Calculated properties

dried amorphous SiO2, with strained, exposed Si and 1.4 free OH per nm², surface O atom (bonded to Si, and to Si of the adsorbate; 0.8 Å below the adsorbate-free surface's top heavy atom) beside reacted Si(nPr)Cl3 (split into C3H7Cl2Si (on O) and Cl (on Si)), coverage 0.69 per nm²
functional: r²SCAN+rVV10
remark: one small patch, and a learned potential made the glass; the surface is metastable, as it has a lower form; other products may be lower
length of the O–Si bond: 1.62 Å
O(surface)-Si(adsorbate) bond distance: 1.61 Å